{"formula": "Au2CsRb", "sg": "Fm-3m, no. 225", "xc": "PET-OMAD-S (machine-learned potential)", "E_form [eV atom⁻¹]": -0.1}
{"formula": "Ga3AlB2N6", "sg": "P3m1", "xc": "vdW-DF-C09", "remark": "doubtful: it includes the strain energy of another functional's geometry", "E_form [eV atom⁻¹]": -0.4}